- a-InGaZnO$_4$ at a low density of 5.24 g/cm³, In atom (with a share of the trapped electrons; neighbours O at 2.03, 2.19 and 2.20 Å; nearest metal In at 2.77 Å; 1.98 Å from the defect) at an O vacancy (charge 0; the missing O was bonded to 3 In and 1 Zn; nearest metals In at 1.5 Å, In at 2.0 Å, Zn at 2.8 Å, In at 2.8 Å and In at 3.3 Å): HSE06 ΔSCF on r2SCAN geometries (remark: not checked against measurements; a learned potential made the glass) In 3d core-level binding energy shift relative to the In average in the defect-free film -0.28 eV